First-principles data

Q: What does OFR2 give for PdPtSb2 [P-3m1, No. 164]?
A: The atomic volume is 20.4 Å3/atom.

Task: estimate the HSEsol result for Hf2WNi [P4/mmm, No. 123] (remark: without LO-TO splitting).
Answer: maximum zone-center phonon frequency (no LO-TO splitting) 174 cm⁻¹

Task: estimate the BLYP result for Ca2AgSn [P4/mmm, No. 123].
Answer: electronic density of states near the Fermi level (within about 0.2 eV) 0.435 states/eV per atom

Task: estimate the DFT (PBEsol) result for HfNiP [P-6m2, No. 187] (-1.2% biaxial strain in the (0001) plane) (remark: without LO-TO splitting).
Answer: maximum zone-center phonon frequency (no LO-TO splitting) 473 cm⁻¹

Q: What does PET-OMat-S (machine-learned potential) give for monoclinic WP2 (-3% biaxial strain in the (100) plane)?
A: The lowest zone-centre optic mode frequency (negative when imaginary) is 138.8 cm⁻¹.

Task: estimate the r2SCAN meta-GGA result for Hf3SnH [Pm-3m, No. 221].
Answer: E_f -0.34 eV per atom

Task: estimate the DFT (PBEsol) result for Mg2Zn2Se3Te [R3m, No. 160].
Answer: harmonic average of the effective mass of holes over crystal directions 0.288 mₑ, shear modulus (VRH average) 19.45 GPa, isotropic Young's modulus in the Voigt–Reuss–Hill (VRH) scheme 51.83 GPa, elastic modulus C11 83.68 GPa and elastic modulus C12 38.12 GPa

Q: What does DFT (PBEsol) give for RbGaH4 [F-43m, No. 216]?
A: The atomic volume is 17.0 Å3/atom.

Q: What does MS-PBEl give for AgScSe2 [I-42d, No. 122]?
A: The harmonic average of the effective mass of holes over crystal directions is 1.391 mₑ.

Task: estimate the DFT (PBEsol) result for NaScO2 [I-42d, No. 122].
Answer: static k value 7.0

Task: estimate the r2SCAN+SOC result for YScGe2 [Pm].
Answer: atomic volume 21.0 Å3/atom

Q: What does PET-OMat-S (machine-learned potential) give for Cd3Y6Al2In [Immm, No. 71]?
A: The B_0 is 58 GPa.

Task: estimate the rVV10 result for ZrSn2S4Se2 [Cm] (-0.75% biaxial strain in the (010) plane).
Answer: lowest zone-centre optic mode frequency (negative when imaginary) 38.63 cm⁻¹

Task: estimate the r2SCAN meta-GGA result for Ba2SiS4 [P21/m] (remark: doubtful).
Answer: harmonic average of the effective mass of holes over crystal directions 0.793 mₑ

Task: estimate the r2SCAN meta-GGA result for YBiO4 [C2/c, No. 15].
Answer: density 7.593 g/cm^3, mean nearest-neighbor separation 2.090 Å, a-axis length 7.218 Å, unit-cell edge length b 11.11 Å, lattice parameter c 5.238 Å and ∠(a, c) of the conventional cell 131.1 deg

Q: What does HSE06+BSE give for Ga2O3 [P6_3/mmc, No. 194]?
A: The refractive index at 589 nm including excitonic effects is 1.978.
When Ga2O3 (C2/m) is measured, the refractive index is 1.84 (single crystal, at 980 nm, lower of two values).

Task: estimate the DFT (PBEsol) result for HfPbGe2O8 [P2/m, No. 10] (remark: without LO-TO splitting).
Answer: maximum zone-center phonon frequency (no LO-TO splitting) 782 cm⁻¹

Q: What does DFT (PBEsol) give for HgBiP [P3m1, No. 156]?
A: The calculated bandgap energy is 0.00 eV.

Task: estimate the r2SCAN meta-GGA result for ScGaAl2N4 [Cmmm, No. 65] (+1.5% uniaxial strain along [100], other dimensions held) (remark: without LO-TO splitting).
Answer: maximum zone-center phonon frequency (no LO-TO splitting) 748 cm⁻¹

Q: What does HSE06 hybrid DFT give for Fe4HfSi3 [P4/mmm, No. 123] (-1% biaxial strain in the (001) plane) (remark: doubtful)?
A: The calculated bandgap energy is 0.51 eV.

Task: estimate the r2SCAN meta-GGA result for Nb5W2 [R-3m, No. 166].
Answer: room-temperature resistivity 15.0 μΩ·cm

Q: What does DFT (PBEsol) give for In4GeP2S [I-42m, No. 121]?
A: The atomic volume is 26.4 Å3/atom.

Task: estimate the r2SCAN meta-GGA result for Ba2ZrSnO6 [Fm-3m, No. 225] (at 2 GPa).
Answer: lowest zone-centre optic mode frequency (negative when imaginary) 75.44 cm⁻¹, mean κ_lat (T = 300 K) 8.982 W m-1 K-1 and mean κ_lat of the monoisotopic crystal at T = 300 K 9.109 W m-1 K-1

Q: What does HSE06 hybrid DFT give for FrCsRhF5 [Pmmm, No. 47]?
A: The B_0 is 24 GPa.